Calculated properties

compound & case & theory & remark & result \\
\hline
unsupported 7-cation-layer HfO$_{2}$ (100) slab cleaved from the tetragonal P42/nmc phase & indexed on a 3.6 × 3.6 × 5.2 Å cell, bare & one-shot HSE06 on r2SCAN+rVV10 orbitals and geometries & not checked against measurements; the k-mesh can miss a band edge & E$_{vac}$ − E$_{VBM}$ averaged over both surfaces 6.42 eV; mean of the top- and bottom-surface EAs 1.28 eV; computed bandgap energy (counting any surface states) 5.14 eV \\
a free-standing (010) film of 6 cation layers cut from monoclinic (P21/c) ZrO2 & with 2 × (O added as a peroxide) on each face per 27 Å² cell & one-shot HSE06 on r2SCAN+rVV10 orbitals and geometries & this method missed its lab check; the k-mesh can miss a band edge & bulk-referenced ionization potential (average of the two surfaces) 8.95 eV \\
free-standing (010) slab of antipolar orthorhombic (Pbca) Hf$_{0.5}$Zr$_{0.5}$O$_{2}$ with 6 cation layers & indexed on a 10.0 × 5.2 × 5.1 Å cell, Hf and Zr in alternate planes, at +3% biaxial strain, bare & r2SCAN+rVV10 & the same calculation in HSE06 missed its lab check; it may have no barrier to the lower form; only metastable; the k-mesh can miss a band edge & depth of the bulk valence band maximum below the higher of the two surface vacuum levels 8.65 eV; IE from the bulk valence band edge (lower-E$_{vac}$ face) 8.24 eV \\